Calculated properties

Within r2SCAN, cubic SrTiO3 (Pm-3m) with Ge on 6.25% of the Ti sites (1.0×10²¹ cm⁻³) (periodic array of neutral dopants, at the undoped r2SCAN lattice, no spin-orbit coupling) (remark: the same calculation in HSE06 missed its lab check) is found to have a theoretical Δ(EC − EV) on doping for the host-like band edges of 0.030 eV.
Within TASK on r2SCAN geometries, rutile-phase GeO2 (space group P42/mnm) with 2.08% of the Ge atoms replaced by Sb (7.5×10²⁰ cm⁻³) (without spin-orbit coupling, periodic arrangement of neutral dopant atoms, undoped bulk r2SCAN cell dimensions) (remark: the same calculation in HSE06 missed its lab check) is found to have a theoretical Δ(EC − EV) on doping for the host-like band edges of -0.058 eV.